Calculated properties

At the r2SCAN+rVV10 level, SiBr4 adsorbed on bare Co(0001) (coverage 1.19 per nm², intact) (remark: this method missed its lab check; at best metastable, as a reacted form is lower in r2SCAN+rVV10) shows an adsorption energy (negative if bound) of -0.79 eV.
According to RPBE-D3//r2SCAN+rVV10, OH adsorbed on 4H-SiC(0001), with one OH on each top Si atom (1.02 intact molecules per nm²) (remark: not checked against measurements; a self-trapped state could be lower; the gap nearly closes, so it's sensitive to the cell and method; an idealized termination; at best metastable, as a reacted form is lower in r2SCAN+rVV10) has an adsorption energy (negative if bound) of -0.50 eV.
At the rev-vdW-DF2//r2SCAN+rVV10 level, Si2H6 adsorbed on Si(100)-(2×1), with one OH and one H on each dimer, and every OH on the same side of the row (coverage 0.85 per nm², intact) (remark: not checked against measurements; at best metastable, as a reacted form is lower in r2SCAN+rVV10) shows an adsorption energy (negative if bound) of -0.36 eV.
At the rev-vdW-DF2 level, Al(CH₃CH(CH₂)CH₃)2F on Al-terminated Al₃Ta(110) (remark: this method missed its lab check) shows an adsorption energy (negative if bound) of -1.92 eV and a formation energy (against Al(s), CH4(g), HF(g) and H2(g)) of 1.87 eV.
According to r2SCAN+rVV10, SF6 adsorbed on fluorinated rutile TiO2(110), with 5.2 terminal F and 5.2 bridging F per nm² (coverage 0.87 per nm², intact) (remark: not checked against measurements; depends on the slab's thickness; the surface is metastable, as it has a lower form) has an adsorption energy (negative if bound) of -0.27 eV.
At the HSE06-D3//r2SCAN+rVV10 level, atomic H adsorbed on α-quartz SiO2(0001) with 9.7 F per nm² (coverage 0.70 per nm²) (remark: not checked against measurements) shows an adsorption energy (negative if bound) of -0.02 eV and an adsorption energy (against half a free H2 molecule) of 2.24 eV.
At the ωB97M-V//r2SCAN+rVV10 level, InMe3 adsorbed on β-Si3N4(0001) with 6.0 OH and 6.0 NH per nm² (coverage 0.67 per nm², intact) (remark: not checked against measurements; the surface is metastable, as it has a lower form) shows an adsorption energy (negative if bound) of -0.83 eV.
At the RPBE-D3//r2SCAN+rVV10 level, SiH₃Cl/hydroxylated α-Al₂O₃(0001), bridging OH density 15.3 nm⁻² (0.73 intact molecules per nm²) (remark: not checked against measurements) shows an adsorption energy (negative if bound) of -0.47 eV.
According to r2SCAN+rVV10, CF2 adsorbed on bare Mo(110) (coverage 0.89 per nm², intact) (remark: this method missed its lab check; at best metastable, as a reacted form is lower in r2SCAN+rVV10) has an adsorption energy (negative if bound) of -2.70 eV.
At the ωB97M-V//r2SCAN+rVV10 level, F2 adsorbed on fluorinated β-Ga2O3(010), with 2.9 terminal F and 8.7 bridging F per nm² (coverage 0.73 per nm², intact) (remark: not checked against measurements; the surface is metastable, as it has a lower form; at best metastable, as a reacted form is lower in r2SCAN+rVV10) shows an adsorption energy (negative if bound) of -0.15 eV.
At the vdW-DF2 level, InCp adsorbed on bare Cu(111) (coverage 1.14 per nm², intact) (remark: the same calculation in r2SCAN+rVV10 missed its lab check) shows an adsorption energy (negative if bound) of -0.52 eV.
At the r2SCAN+rVV10 level, ClF3 adsorbed on Ir(111), with a quarter layer of O in fcc hollows (2×2) (coverage 0.98 per nm², intact) (remark: not checked against measurements; partly dissociated, with a bond stretched by over 18%; at best metastable, as a reacted form is lower in r2SCAN+rVV10) shows an adsorption energy (negative if bound) of -0.95 eV.
According to ωB97M-V//r2SCAN+rVV10, adsorption system of HF on hydroxylated ZrO₂(001) (monoclinic phase), 7.5 bridging OH nm^-2 (0.93 intact molecules per nm²) (remark: not checked against measurements; at best metastable, as a reacted form is lower in r2SCAN+rVV10) has an adsorption energy (negative if bound) of -0.50 eV.
At the rev-vdW-DF2 level, Cl adatom on Rh(111) already carrying 11.9 Zn atoms/nm² (surface cell area 1.01 nm²) (remark: this method missed its lab check on clean surfaces; the surface itself rearranges; the layer rearranges into a higher form than its reference, and a lower one may exist) shows an adsorption energy (negative if bound) of -3.62 eV and a change in adsorption energy from the clean surface (positive if weaker) of -0.01 eV.
At the r2SCAN+rVV10//rev-vdW-DF2 level, Ru(acac)2(CO)2 adsorbed on Al-terminated RuAl(100) precovered with 1.9 acac per nm² (1.61 nm² cell, acac: acetylacetonate) (remark: the same calculation in rev-vdW-DF2 missed its lab check on clean surfaces) shows an adsorption energy (negative if bound) of -3.29 eV and a change in adsorption energy from the clean surface (positive if weaker) of 0.61 eV.
According to vdW-DF2, NMe3 adsorbed on Ru(0001), with a quarter layer of O in hcp hollows (2×2) (0.99 intact molecules per nm²) (remark: not checked against measurements) has an adsorption energy (negative if bound) of -1.04 eV.